* ReSTe (space group R3m): DFT-LDA near-Fermi-level density of states (DOS, window half-width ≈ 0.2 eV) 0.801 states/eV per atom, Fermi-surface average of v_F 2.969 10⁵ m/s, G_VRH 25.18 GPa, Young's modulus (Voigt–Reuss–Hill average) 66.77 GPa, C11 146.1 GPa, C12 34.19 GPa